First-principles data

Within r2SCAN meta-GGA, In3BS3 in P21/m is found to have a heat of formation of -0.40 eV per atom.
Within r2SCAN meta-GGA, CaNH in Pnma is found to have a heat of formation of -0.93 eV per atom.
Bi2AcLi3 in P-3m1 was studied in r2SCAN+rVV10, where its heat of formation equals -0.88 eV per atom.
Ti3MoC4 in Pmmm was studied in DFT (PBE), where its heat of formation equals -0.65 eV per atom.
In7Hg4 in P4/mmm was studied in r2SCAN meta-GGA, where its heat of formation equals 0.02 eV per atom.
Within r2SCAN+rVV10, Lu2Ir2Al in Immm is found to have a heat of formation of -1.03 eV per atom.
Within HSE06 hybrid DFT, AgCa2NaSb2 in P21/m is found to have a heat of formation of -0.84 eV per atom.
Within r2SCAN meta-GGA, V4Nb5S in Amm2 is found to have a heat of formation of -0.19 eV per atom.
TiPd2Te2 in I-42d was studied in r2SCAN+rVV10, where its heat of formation equals -0.61 eV per atom.
Sr3Li4Ge4 in Immm was studied in r2SCAN+rVV10, where its heat of formation equals -0.50 eV per atom.
potassium iodate in P63 was studied in r2SCAN meta-GGA, where its heat of formation equals -0.91 eV per atom. Experiment gives KIO3 (P1) a formation enthalpy of -501.4 kJ/mol (298 K).
dysprosium borate in P212121 was studied in r2SCAN meta-GGA, where its heat of formation equals -3.36 eV per atom.
Within r2SCAN meta-GGA, MgRh2O4 in P2/m is found to have a heat of formation of -1.37 eV per atom.
Within r2SCAN meta-GGA, Pd3YH in P63/mmc is found to have a heat of formation of -0.76 eV per atom.
Within r2SCAN meta-GGA, ordered Cs0.5Na0.5H in P4/mmm is found to have a heat of formation of -0.19 eV per atom.
NbCa2ON2 in P-3m1 was studied in r2SCAN+rVV10, where its heat of formation equals -2.03 eV per atom.
Bi4Po3 in R-3m was studied in optB86b-vdW, where its heat of formation equals -0.12 eV per atom.
ZnIrHf in Cmcm was studied in r2SCAN meta-GGA, where its heat of formation equals -0.82 eV per atom.
Within HSE06 hybrid DFT, SiTeO4 in Pnma is found to have a heat of formation of -1.85 eV per atom.
Within r2SCAN+rVV10, ZnNa2Te2 in Ibam is found to have a heat of formation of -0.87 eV per atom.
Within r2SCAN meta-GGA, ordered Ga0.125Al0.875 in P4/mmm is found to have a heat of formation of 0.03 eV per atom.
Cd13Cs in Fm-3c was studied in r2SCAN meta-GGA, where its heat of formation equals -0.09 eV per atom.
BaGe2F in P4/nmm was studied in DFT (PBEsol), where its heat of formation equals -1.65 eV per atom.
CaSr2P2 in Cmc21 was studied in r2SCAN meta-GGA, where its heat of formation equals -1.28 eV per atom.